DFT results

| Crystal | Space group | Method | Zn–neighbour distance averaged over the 3 closest atoms [Å] |
|---|---|---|---|
| ordered Mg0.5Zn0.5GeO2 | No. 6 | DFT-PBEsol | 1.958 |